Simulation summary

Q: What does r2SCAN give for monoclinic Be4ZrN4 (space group #13)?
A: The crystal density is 3.93 g/cc and the cohesive energy Ec is 5.67 eV per atom.

Q: What does r2SCAN+rVV10 give for trigonal SrCd2As2 (space group #164)?
A: The crystal density is 6.04 g/cc, the energy above the convex hull of competing phases is -92 meV per atom and the cohesive energy Ec is 2.92 eV per atom.

Task: estimate the r2SCAN result for cubic K7Nb8O24 (space group #221).
Answer: crystal density 4.58 g/cc, energy above the convex hull of competing phases 43 meV per atom, cohesive energy Ec 5.93 eV per atom and D(EF) 0.35 per eV per atom

Task: estimate the r2SCAN+rVV10 result for rhombohedral C4H2BN (space group #160).
Answer: crystal density 2.28 g/cc, energy above the convex hull of competing phases 41 meV per atom and cohesive energy Ec 6.22 eV per atom

Task: estimate the r2SCAN result for ScTi3N4 (space group Cmmm).
Answer: crystal density 5.14 g/cc, energy above the convex hull of competing phases 11 meV per atom, cohesive energy Ec 6.65 eV per atom and D(EF) 0.38 per eV per atom

Task: estimate the r2SCAN result for hexagonal Ti2TaB6 (space group #191).
Answer: crystal density 7.23 g/cc, energy above the convex hull of competing phases -11 meV per atom, cohesive energy Ec 7.06 eV per atom and D(EF) 0.22 per eV per atom

Q: What does r2SCAN give for Nd2AlN3 (space group C2/c)?
A: The crystal density is 6.79 g/cc and the energy above the convex hull of competing phases is 47 meV per atom.

Task: estimate the r2SCAN result for orthorhombic In2TeO5 (space group #62).
Answer: crystal density 7.07 g/cc, energy above the convex hull of competing phases 101 meV per atom and cohesive energy Ec 4.14 eV per atom

Task: estimate the r2SCAN result for orthorhombic Hf3AuGa (space group #31).
Answer: crystal density 13.57 g/cc, energy above the convex hull of competing phases 68 meV per atom, cohesive energy Ec 5.52 eV per atom and D(EF) 0.87 per eV per atom

Q: What does r2SCAN give for cubic HfW2O8?
A: The crystal density is 5.81 g/cc, the energy above the convex hull of competing phases is 40 meV per atom and the cohesive energy Ec is 6.77 eV per atom.

Task: estimate the r2SCAN result for monoclinic Ba2ZnGa (space group #11).
Answer: crystal density 4.94 g/cc, energy above the convex hull of competing phases 6 meV per atom, cohesive energy Ec 2.43 eV per atom and D(EF) 0.71 per eV per atom

Q: What does r2SCAN give for CdSc2Se4 (space group Fd-3m)?
A: The crystal density is 4.80 g/cc, the energy above the convex hull of competing phases is -4 meV per atom and the cohesive energy Ec is 4.38 eV per atom.

In the lab, CaMg(CO3)2 (R-3) shows a density of 2.86 g/cm³ (dolomite, 298 K, specific gravity).
Q: What does r2SCAN give for dolomite CaMg(CO3)2 (space group #148)?
A: The crystal density is 2.88 g/cc, the energy above the convex hull of competing phases is -6 meV per atom and the cohesive energy Ec is 5.93 eV per atom.

Q: What does LDA give for CoNb4Te4 (space group I4/m)?
A: The crystal density is 8.33 g/cc and the energy above the convex hull of competing phases is 129 meV per atom.

Q: What does PBEsol give for orthorhombic CsY30N30 (space group #69)?
A: The crystal density is 5.34 g/cc, the energy above the convex hull of competing phases is 73 meV per atom and the D(EF) is 0.07 per eV per atom.

Q: What does r2SCAN+rVV10 give for hexagonal AuHg2 (space group #194)?
A: The crystal density is 15.74 g/cc, the energy above the convex hull of competing phases is 101 meV per atom, the cohesive energy Ec is 1.68 eV per atom and the D(EF) is 0.29 per eV per atom.